Calculated properties

We ran RPBE + dilute-defect thermodynamics on WSi2 (tungsten disilicide) [I4/mmm, no. 139] (W-rich by 0.2 at.%) (remark: the same calculation in r2SCAN missed its lab check on diffusion in compounds; may not be converged with the cell's size) and found that its in-plane (⟂ c) effective diffusion activation energy at 300 °C, Si vacancy mechanism, including formation and migration terms is 1.14 eV, its in-plane (⟂ c) effective diffusion activation energy at 300 °C, W vacancy mechanism, including formation and migration terms is 9.80 eV, its effective activation energy for diffusion in the basal plane via the W antisite-vacancy pair at 300 °C (formation + migration) is 1.12 eV and its effective activation energy of diffusion perpendicular to the c axis at 300 °C, Si interstitial mechanism, formation and migration included is 7.23 eV.